Simulation summary

## P63mc PbI2(0001) [4H polytype] on Pnma Sb2Se3(100)
r2SCAN+rVV10 results
work of separation: 0.167 J/m²
shortest distance across: 3.81 Å
interface dipole: -0.0567 eV

## ZrSi2(010)/Ga2AsP(001) [zincblende (100)] interface
r2SCAN+rVV10 results
remark: this method failed a lab check: work of separation
work of separation: 2.11 J/m²

## Tb(0001)/ZrB2(10-11) interface
r2SCAN+rVV10 results
work of separation: 3.16 J/m²
shortest distance across: 2.58 Å
contact potential: -0.789 eV

## amorphous P0.8Ga0.2O2.3 on GaN
r2SCAN with hybrid band edges results
remark: a learned potential made the glass
hole barrier: 1.30 eV